Calculated properties

PBE run on orthorhombic NbWSi4 in Amm2 finished: mean density of states in a window of roughly ±0.2 eV centred on EF = 0.601 states/eV per atom
PBEsol run on orthorhombic titanium monosilicide in Cmmm, uniaxial strain ε = +2% along [001] finished: mean density of states in a window of roughly ±0.2 eV centred on EF = 0.562 states/eV per atom, Fermi velocity averaged over the Fermi surface = 4.656 10⁵ m/s, elastic strain energy = 2.889 meV atom⁻¹, tension-positive uniaxial stress = 3.490 GPa
r2SCAN run on monoclinic Ta2Ti2Si3Ge in Pm, at the lattice parameters of W2Ti2Si3Ge finished: mean density of states in a window of roughly ±0.2 eV centred on EF = 0.537 states/eV per atom
r2SCAN run on tetragonal KFe2As2 in I4/mmm, uniaxial strain ε = -4.5% along [110] finished: mean density of states in a window of roughly ±0.2 eV centred on EF = 0.551 states/eV per atom, spin polarisation in the vicinity of the Fermi level = 33.94 %, largest on-site spin moment = 1.733 μ_B
SCAN run on trigonal CoNi3Si2 in P-3m1 finished: mean density of states in a window of roughly ±0.2 eV centred on EF = 0.533 states/eV per atom
LDA run on B20 NiSi in P213 finished: mean density of states in a window of roughly ±0.2 eV centred on EF = 0.326 states/eV per atom
PBE run on tetragonal NiGaZn2 in P4/mmm finished: mean density of states in a window of roughly ±0.2 eV centred on EF = 0.389 states/eV per atom
PW91 run on hexagonal tantalum phosphide in P-6m2 finished: mean density of states in a window of roughly ±0.2 eV centred on EF = 0.145 states/eV per atom